DFT results

ZnMg2Cd3Te6 [P31m, #157] was studied in DFT (LDA) (remark: doubtful: it includes the strain energy of another functional's geometry), where its CdZnTe2–CdMgTe2 mixing energy (P3m1 endmembers as reference) equals -0.974 meV/atom.